DFT results

CrPt9Zn2 (P4/mmm) | r2SCAN | shear modulus G 85.7 GPa | E 229 GPa | Poisson ratio 0.34 | ρ 18.2 g cm⁻³ | B 235 GPa | A_U 0.35
Hf3Au2In3 (P-62m) | r2SCAN | shear modulus G 50.0 GPa | E 132 GPa | Poisson ratio 0.32 | ρ 12.7 g cm⁻³ | B 121 GPa | A_U 0.55
Rh3Pd2B2 (C2/m) | r2SCAN | shear modulus G 68.8 GPa | E 187 GPa | Poisson ratio 0.36 | ρ 10.7 g cm⁻³ | B 214 GPa | A_U 0.20
iron monostannide (C2/m) | r2SCAN | shear modulus G 49.0 GPa | E 123 GPa | Poisson ratio 0.26 | ρ 8.12 g cm⁻³ | B 85.0 GPa | A_U 0.35
Y12Fe6In (Im-3) | r2SCAN | shear modulus G 28.7 GPa | E 73.1 GPa | Poisson ratio 0.27 | ρ 5.29 g cm⁻³ | B 53.8 GPa | A_U 0.06
Y2Rh5Ga2Bi (P4/mbm) | r2SCAN | shear modulus G 60.5 GPa | E 159 GPa | Poisson ratio 0.32 | ρ 9.89 g cm⁻³ | B 145 GPa | A_U 0.10
Y2InAl (P4/mmm) | r2SCAN | shear modulus G 29.4 GPa | E 76.4 GPa | Poisson ratio 0.30 | ρ 5.31 g cm⁻³ | B 63.9 GPa | A_U 4.9
Li2UO4 (Pnma) | r2SCAN | shear modulus G 43.6 GPa | E 111 GPa | Poisson ratio 0.27 | ρ 6.44 g cm⁻³ | B 80.4 GPa | A_U 0.59